Simulation summary

We ran RPA@r2SCAN on NbV2Mo (C2) (remark: doubtful: it includes the strain energy of another functional's geometry) and found that its excess enthalpy over a mechanical mixture of Immm V₃Mo and Immm Nb₃Mo is 48.02 meV per atom.